Calculated properties

1. MoPt2-type Ni2V: MS2 density of states within about 0.2 eV of the Fermi energy 0.816 states/eV per atom, mean magnitude of the group velocity on the Fermi surface 3.613 10⁵ m/s
2. Ag2I3 (R-3c): LAK density of states within about 0.2 eV of the Fermi energy 0.987 states/eV per atom